DFT results

| compound | symmetry | theory | result |
|---|---|---|---|
| Sr8PtCu2 | C2/m | r²SCAN+rVV10 | mean Bader basin volume V_Bader of Sr 40.9 Å^3; mean Bader basin volume V_Bader of Pt 53.8 Å^3; mean Bader basin volume V_Bader of Cu 44.0 Å^3 |
| LiBaF4 | P-1 | r²SCAN | enthalpy of formation -3.09 eV/atom |
| IrZn2Ga | P6_3/mmc | r²SCAN | spectral position of the reflectivity minimum 670 nm; reflectance at the local minimum of the reflection spectrum 39 % |
| ZrZnSi | P-6m2 | r²SCAN | EFG V_zz (Zr) -1.98 ×10²¹ V/m²; EFG asymmetry parameter η at the Zr site 0.00; Zr quadrupolar coupling constant C_Q (absolute value) 8.41 MHz; position of the highest-frequency peak in the zirconium NQR spectrum 2.52 MHz; EFG V_zz (Zn) -0.11 ×10²¹ V/m²; EFG asymmetry parameter η at the Zn site 0.00 |
| LaMgSi | I4/mmm | r²SCAN | second-order elastic constant C11 112 GPa; second-order elastic constant C12 44.0 GPa; second-order elastic constant C13 23.2 GPa; second-order elastic constant C33 120 GPa; second-order elastic constant C44 34.8 GPa; second-order elastic constant C66 64.1 GPa |
| SmZn2Al2 | I4/mmm | r²SCAN | second-order elastic constant C11 154 GPa; second-order elastic constant C12 41.9 GPa; second-order elastic constant C13 65.9 GPa; second-order elastic constant C33 136 GPa; second-order elastic constant C44 70.8 GPa; second-order elastic constant C66 64.0 GPa |
| LaNiSi | P2_1/c | r²SCAN | mean Bader basin volume V_Bader of La 22.8 Å^3; mean Bader basin volume V_Bader of Ni 16.9 Å^3; mean Bader basin volume V_Bader of Si 20.7 Å^3 |
| AgV2S4 | P3m1 | r²SCAN+rVV10 | enthalpy of formation -0.90 eV/atom |